Simulation summary

Crystal, Symmetry, Theory, Remark, Directionally averaged hole effective mass (harmonic mean) [m_0]
AsNO, Cc, mTASK, doubtful, 2.714